Calculated properties

| Formula | Symmetry | Method | Result |
|---|---|---|---|
| YPt6Cu6 | Immm | r2SCAN | heat of formation -0.39 eV per atom |
| BaBeBr4 | Pnna | r2SCAN+rVV10 | heat of formation -1.85 eV per atom |
| KBeGaBr4 | P21/m | r2SCAN+rVV10 | E(VB) − E(VB−1) 0.00 eV |
| CuMnGaS4 | P4122 | r2SCAN | compression modulus 92 GPa |
| Y5MgAu6 | Immm | r2SCAN | reflectance at a wavelength of 450 nm 35 %; reflectance at a wavelength of 550 nm 42 %; reflectance at a wavelength of 633 nm 57 %; reflectance at a wavelength of 650 nm 60 % |
| LiCa2CuN2 | P42/mnm | r2SCAN | Vzz(N) 1.71 ×10²¹ V/m²; EFG asymmetry (N) 0.73; magnitude of the N quadrupole coupling constant 0.844 MHz; highest nuclear quadrupole resonance frequency of nitrogen 0.788 MHz |
| Mo2Rh3Pt3 | Pm | r2SCAN | real part of the dielectric function at 633 nm 9.0; optical dielectric constant (imaginary part, 633 nm) 45 |
| Rb2GaTiBr6 | P21/c | r2SCAN+U+rVV10 | minimum Ti–Br interatomic distance 2.60 Å; minimum Ga–Br interatomic distance 2.98 Å; minimum Rb–Br interatomic distance 3.40 Å |
| Hg2Tl7 | P-3m1 | r2SCAN | abs. cross section per particle volume (small sphere in water, 400–700 nm) 18 μm²/μm³; abs. cross section per particle volume (small sphere in water, 700–1350 nm) 2.4 μm²/μm³ |
| C14H10O4S2 | C2/c | r2SCAN+rVV10 | heat of formation -0.27 eV per atom |
| NiPt8Ga2 | C2/m | r2SCAN | average QTAIM atomic volume of Ni 10.4 Å3; average QTAIM atomic volume of Pt 16.5 Å3; average QTAIM atomic volume of Ga 9.9 Å3 |
| Tl2SrPuSe4 | P2/m | r2SCAN+rVV10 shifted to the HSE06 gap | refractive index for 589 nm light polarised at an angle of 35° to the a-axis 2.41; principal index of refraction at λ = 589 nm with vibration direction 53° from c 2.64; nb(589 nm) 2.98 |
| Tl3YSc2Se6 | C2/m | r2SCAN+rVV10 | E(VB) − E(VB−1) 0.98 eV |
| BiSb3Te6 | R3m | r2SCAN+rVV10 | mn* parallel to the (001) plane 0.15 m_0; me* along c 0.46 m_0 |
| Cu2GeF6 | P42/mnm | r2SCAN | magnitude of the Ge quadrupole coupling constant 2.18 MHz; highest nuclear quadrupole resonance frequency of germanium 0.362 MHz |
| Ba2Pt6AlSi | R-3m | r2SCAN | C11 181 GPa; C12 96.5 GPa; C13 85.3 GPa; C33 157 GPa; C44 18.6 GPa; C14 -9.5 GPa |
| Zn4B6O12S | I-43m | r2SCAN | average QTAIM atomic volume of Zn 10.4 Å3; average QTAIM atomic volume of B 1.2 Å3; average QTAIM atomic volume of O 12.2 Å3; average QTAIM atomic volume of S 26.1 Å3 |
| Sr3Sc2In9 | Immm | r2SCAN | interband contribution to ε2 at 0.5 eV 52; interband contribution to ε2 at 0.75 eV 25; interband contribution to ε2 at 1 eV 25; interband contribution to ε2 at 1.25 eV 28; interband contribution to ε2 at 1.5 eV 25; interband contribution to ε2 at 2 eV 24 |
| Ba5Sb4 | Cmce | r2SCAN+rVV10 | computed band gap 0.45 eV |
| Cr2MnSi | Immm | r2SCAN | interband contribution to ε2 at 0.5 eV 35; interband contribution to ε2 at 0.75 eV 20; interband contribution to ε2 at 1 eV 21; interband contribution to ε2 at 1.25 eV 24; interband contribution to ε2 at 1.5 eV 26; interband contribution to ε2 at 2 eV 33 |
| AsP | P3m1 | r2SCAN+rVV10 | product of resistivity and electron mean free path along the least favourable axis 229 ×10⁻¹⁶ Ω m² |
| Pd9AuZn2 | P4/mmm | r2SCAN | L* 84; a* value 1; yellowness (b*) 3; C* value in CIELAB color space 3 |
| Sr2Ca2Sb2S | I4/mmm | r2SCAN+rVV10 | valence-band hole effective mass within the ab plane 1.3 m_0; effective mass of holes in the c direction 0.23 m_0 |
| CsHg2Cl4 | P-1 | r2SCAN+rVV10 | energy above hull (E_hull) 58 meV/atom; cohesive energy Ec 2.30 eV per atom; density ρ 5.29 g/cm3; energy of formation including the spin-orbit interaction -1.222 eV per atom |